Simulation summary

Formula; System; Functional; Remark; Result
gaseous BEt2⁻; singlet, anion of: diethylboron; ωB97X-D3(BJ); -; "boron–carbon distance (centre to ligand) 1.596 angstrom; angle subtended at B by two C atoms 110 deg"
dimerized Si(100) (2×1) with a monolayer of Cl, one on each dimer atom; "C atom (in C2H5; bonded to 3 H and C) of reacted GaEt3 (split into C4H10ClGa (with Cl from the slab, with no bond to the surface) and C2H5 (on Si)), at a coverage of 0.85/nm²"; HSE06 ΔSCF on r²SCAN+rVV10 geometries; "its lab check passed, but had no case like this; other products may be lower"; C 1s core-electron binding energy (CEBE) from the adsorbate-free substrate's vacuum level on a scale anchored to one measured line 289.65 eV